Computed values

Task: estimate the PBEsol with ACBN0's U's result for YCuO3 (Pnma).
Answer: mean Hubbard parameter U for the p states of the most electronegative anion (ACBN0) 4.7 eV